First-principles data

Task: estimate the r2SCAN result for the Σ5 (210)[001] symmetric tilt grain boundary in rock-salt MgO.
Answer: minimum Mg-Mg distance 2.88 Å, min. Mg–O distance, d$_{min}$ 1.97 Å and minimum O-O distance 2.89 Å